Calculated properties

* InGaZnO<sub>4</sub> in a low-density amorphous state at 5.53 g/cm³, O atom (neighbours Ga at 2.12 Å (which has 5 O), In at 2.12 Å (6 O), In at 2.17 Å (5 O), In at 2.18 Å (4 O); 3.75 Å from the defect) at an O vacancy with one H 2.6 Å away (charge 0; as H on metal; the missing O was bonded to 4 In; the metals nearest to the vacant site are In at 2.1 Å, In at 2.2 Å, In at 2.6 Å, In at 2.7 Å and Ga at 3.6 Å): LAK on r²SCAN geometries (remark: a learned potential made the glass; this form is never the stable one in HSE06) s contribution to the local spin moment in the PAW sphere 0.004 electrons, p spin population ρ<sub>p</sub> inside the atom's PAW sphere 0.056 electrons